{"compound": "α-cristobalite SiO2(101) surface with 4.9 single silanol groups per nm²", "system": "band of the bend of OH bonded to Si (mixed with the Si-O stretch of OH bonded to Si; 2 modes per cell) at the reacting site after the step O-MoCl4* + H2O → O-MoCl3(OH)* + HCl (earlier: MoCl5 binds at O-H and loses Cl as HCl), cell area 1.6 nm²", "method": "rev-vdW-DF2", "remark": "not checked against measurements; the product may have lower forms", "IR intensity per cell from the dynamic dipole normal to the surface [km/mol]": 120}
{"compound": "Si(100)-(2×1) with the dangling bond of each dimer atom saturated by H", "system": "band of the antisymmetric Al-C stretch of CH3 bonded to Al (one mode per cell) at the reacting site after the step Si-H* + AlMe3 → Si-AlMe2* + CH4, cell area 1.2 nm²", "method": "r²SCAN+rVV10", "remark": "not checked against measurements; the product may have lower forms", "IR intensity per cell from the dynamic dipole normal to the surface [km/mol]": 0.2}
{"compound": "amorphous InGaZnO4 with a surface OH density of 6.9 nm⁻²", "system": "band of the rock of CH3 bonded to C (mixed with the O-C stretch of CH2 bonded to C and O; C-C stretch of CH3 bonded to C; the 2nd highest in wavenumber of 3 such; 3 modes per cell) at the reacting site after the step O-H* + Si(OEt)4 → O-Si(OEt)3* + EtOH, cell area 1.2 nm²", "method": "rev-vdW-DF2", "remark": "not checked against measurements; one small patch, and a learned potential made the glass; the product may have lower forms", "IR intensity per cell from the dynamic dipole normal to the surface [km/mol]": 6.3}
{"compound": "bare α-Al2O3(0001)", "system": "band of the C-H stretch of CH3 bonded to N (the higher in wavenumber of 2 such; 2 modes per cell) at the reacting site after the step SiMe2(NMe2)2 → SiMe2(NMe2)* + NMe2*, 1.4 nm² cell", "method": "rev-vdW-DF2", "remark": "not checked against measurements; other bonds also changed, which the equation doesn't show; the product may have lower forms", "IR intensity per cell from the dynamic dipole normal to the surface [km/mol]": 6.9}
{"compound": "bare (110)-oriented Mo", "system": "band of the C-O stretch of O bonded to C and two Mo (the higher in wavenumber of 2 such; one mode per cell) at the reacting site after the step CoCp(CO)2 → Co(C5H5)(CO)* + CO*, cell area 1.1 nm²", "method": "rev-vdW-DF2", "remark": "not checked against measurements; the product may have lower forms", "IR intensity per cell from the dynamic dipole normal to the surface [km/mol]": 13}
{"compound": "amorphous Si3N4 with 4.3 NH2 and 4.3 NH per nm²", "system": "band of the Si-N stretch of NH2 bonded to Hf and Si (one mode per cell) at the reacting site after the step N-H* + HfCl4 → N-HfCl3* + HCl, 1.2 nm² cell", "method": "GGA-PBEsol", "remark": "not checked against measurements; one small patch, and a learned potential made the glass; the product may have lower forms", "IR intensity per cell from the dynamic dipole normal to the surface [km/mol]": 4.2}